Calculated properties

r2SCAN run on VAl12 [#204] finished: near-Fermi-level density of states (DOS, window half-width ≈ 0.4 eV) = 0.501 states/eV per atom
r²SCAN+rVV10 run on alpha-SnO [#129] finished: near-Fermi-level density of states (DOS, window half-width ≈ 0.4 eV) = 0.043 states/eV per atom
HSE06 run on V2FeGa [#40] finished: near-Fermi-level density of states (DOS, window half-width ≈ 0.4 eV) = 0.453 states/eV per atom
r2SCAN run on Pd8Ge [#139] finished: near-Fermi-level density of states (DOS, window half-width ≈ 0.4 eV) = 1.011 states/eV per atom
r²SCAN+SOC run on HfNi2Si2 [#139], Ru on the Hf site (RuHf), 1 in every 5 substituted finished: near-Fermi-level density of states (DOS, window half-width ≈ 0.4 eV) = 0.499 states/eV per atom
HSE06 run on NbNi2Al5 [#12], Co on the Ni site (CoNi), 1 in every 8 substituted finished: near-Fermi-level density of states (DOS, window half-width ≈ 0.4 eV) = 0.208 states/eV per atom
r²SCAN+SOC run on Cu5SnAs [P4/mmm] finished: near-Fermi-level density of states (DOS, window half-width ≈ 0.4 eV) = 0.262 states/eV per atom
HSE06 run on Ca3YZr2N6 [#12] finished: near-Fermi-level density of states (DOS, window half-width ≈ 0.4 eV) = 0.463 states/eV per atom
r²SCAN+D4 run on AgGa3Al [P63mc], neutral Ga vacancy (next to 3 Ag and 9 Ga), 40-atom cell finished: near-Fermi-level density of states (DOS, window half-width ≈ 0.4 eV) = 0.326 states/eV per atom
v2-sregTM run on LaAl3Si [#107], neutral Al antisite on the Si site (AlSi), 25 atoms per supercell finished: near-Fermi-level density of states (DOS, window half-width ≈ 0.4 eV) = 0.444 states/eV per atom
r²SCAN-L run on TiAlTa2C4 [P2/m], neutral Ta-on-Ti antisite, 32-atom cell finished: near-Fermi-level density of states (DOS, window half-width ≈ 0.4 eV) = 0.246 states/eV per atom
PBEsol run on TaW2 [P63/mmc] finished: near-Fermi-level density of states (DOS, window half-width ≈ 0.4 eV) = 0.819 states/eV per atom
HSE06 run on Sc4PdIn3 [#123], W on the Sc site (WSc) (12-fold site), W doping level: 6.25% finished: near-Fermi-level density of states (DOS, window half-width ≈ 0.4 eV) = 0.539 states/eV per atom
HSE06 run on MoAl5 [#182], W on the Al site (WAl) (site 3 of 3), 1 in every 30 substituted finished: near-Fermi-level density of states (DOS, window half-width ≈ 0.4 eV) = 0.221 states/eV per atom
HSE06 run on Heusler MnCo2Si [#225], Ga on the Si site (GaSi), 1 in every 8 substituted finished: near-Fermi-level density of states (DOS, window half-width ≈ 0.4 eV) = 0.339 states/eV per atom, spin polarization around the Fermi energy = 8.02 %, net μ_spin per cell = 40.12 Bohr magnetons, largest single-site spin moment (m_max) = 3.482 Bohr magnetons
HSE12s run on L12 TiPt3, La on the Ti site (LaTi), 1 in every 8 substituted finished: near-Fermi-level density of states (DOS, window half-width ≈ 0.4 eV) = 0.208 states/eV per atom
r²SCAN+rVV10 run on gamma-Nb5Si3, Sb on the Nb site (SbNb) (8-fold site), 1 in every 20 substituted finished: near-Fermi-level density of states (DOS, window half-width ≈ 0.4 eV) = 0.655 states/eV per atom
HLE17 run on La3Pt3P2 [#63] finished: near-Fermi-level density of states (DOS, window half-width ≈ 0.4 eV) = 1.011 states/eV per atom
TM run on Ta6NbMo [#65] finished: near-Fermi-level density of states (DOS, window half-width ≈ 0.4 eV) = 1.252 states/eV per atom
HSE03 run on SnPt2STe3Se2 [#8] finished: near-Fermi-level density of states (DOS, window half-width ≈ 0.4 eV) = 0.156 states/eV per atom
HSE06 run on Al5N4P [#119], neutral P vacancy (VP), 50 atoms per supercell finished: near-Fermi-level density of states (DOS, window half-width ≈ 0.4 eV) = 0.115 states/eV per atom
HSE06 run on Heusler TiPd2Al [#225], Hf on the Ti site (HfTi), 1 in every 8 substituted finished: near-Fermi-level density of states (DOS, window half-width ≈ 0.4 eV) = 0.536 states/eV per atom
r²SCAN+rVV10 run on Pt7Cu [Fm-3m], Sc substituting for Pt (next to 12 Pt), 1 in 28 finished: near-Fermi-level density of states (DOS, window half-width ≈ 0.4 eV) = 1.001 states/eV per atom
PBEsol run on HfWSi [#62], In on the Si site (InSi), 1 in every 8 substituted finished: near-Fermi-level density of states (DOS, window half-width ≈ 0.4 eV) = 0.366 states/eV per atom
PBEsol run on Au3Zn [#187], Ga on the Zn site (GaZn), 1 in every 9 substituted (remark: doubtful) finished: near-Fermi-level density of states (DOS, window half-width ≈ 0.4 eV) = 0.378 states/eV per atom
optB88-vdW run on Sr10Bi4O3 [I4/mmm], neutral Bi-on-Sr antisite (site 2 of 4), 34-atom cell (remark: doubtful) finished: near-Fermi-level density of states (DOS, window half-width ≈ 0.4 eV) = 0.264 states/eV per atom
PBEsol run on Ca2IrInN [P4/mmm], Rh substituting for Ir, 1 in 6 finished: near-Fermi-level density of states (DOS, window half-width ≈ 0.4 eV) = 0.447 states/eV per atom
r2SCAN run on Au3Ag12Cu [#123], Pb on the Ag site (PbAg) (site 1 of 5), 1 in every 24 substituted finished: near-Fermi-level density of states (DOS, window half-width ≈ 0.4 eV) = 0.292 states/eV per atom
PBEsol run on Mg9In2Sn [#123], neutral interstitial In (In_i), 24 atoms per supercell finished: near-Fermi-level density of states (DOS, window half-width ≈ 0.4 eV) = 0.391 states/eV per atom
PBEsol run on Sc2CuAg3 [#99] finished: near-Fermi-level density of states (DOS, window half-width ≈ 0.4 eV) = 0.391 states/eV per atom
TM run on Sc3Pd12Sn [#123] finished: near-Fermi-level density of states (DOS, window half-width ≈ 0.4 eV) = 0.635 states/eV per atom
HSE12 run on SrPdNiZn [#160], neutral Pd antisite on the Ni site (PdNi), 32 atoms per supercell finished: near-Fermi-level density of states (DOS, window half-width ≈ 0.4 eV) = 0.293 states/eV per atom